DFT results

When Sb substituting for As in chalcopyrite ZnSiAs2 (space group I-42d) (1 in 16) is calculated with HSE06 hybrid DFT, the calculated widest gap near the Fermi level is 1.705 eV and the calculated gap between filled and empty levels is 1.705 eV. In the lab, undoped ZnSiAs2 (chalcopyrite, I-42d) shows a band gap of 1.7 eV (300 K, direct). When ordered MgSe<sub>0.5</sub>Te<sub>0.5</sub> (space group Cm) is calculated with DD-r2SCANH, the calculated widest gap near the Fermi level is 3.834 eV and the calculated gap between filled and empty levels is 3.834 eV. When Ga<sub>4</sub>B<sub>4</sub>P<sub>5</sub>TeSb<sub>2</sub> (space group P1) (dopants close together) is calculated with HSE06 hybrid DFT (remark: doubtful), the calculated widest gap near the Fermi level is 1.003 eV. We ran SCAN on a Ga-on-Si substitution (Ga<sub>Si</sub>) in magnesium orthosilicate (space group Cmc2<sub>1</sub>) (1/6 substitution) and found that its calculated widest gap near the Fermi level is 5.334 eV and its calculated gap between filled and empty levels is 0.000 eV. When undoped Mg2SiO4 (forsterite, Pnma) is measured, the band gap is 7.8 eV.